DFT results

## BiPt2Sb in P-6m2, hexagonal, neutral Bi antisite on the Sb site, 32 atoms per supercell, pure elements as reference
DFT (PBEsol) results
formation energy: 0.2 eV

## CuPd4Sn in C2/m, monoclinic
DFT (PBEsol) results
density of states within about 0.2 eV of the Fermi level: 0.426 states/eV per atom